Computed values

RPBE run on Ta/Ni(111) (single adatom) finished: distance to the nearest Ni atom (at the easiest hop's saddle) = 2.24 Å, height above the clean surface's outermost atom (at the easiest hop's saddle) = 1.69 Å, Bader charge (at the easiest hop's saddle) = 0.82 e, magnitude of its Hirshfeld spin moment (at the easiest hop's saddle) = 0.27 μB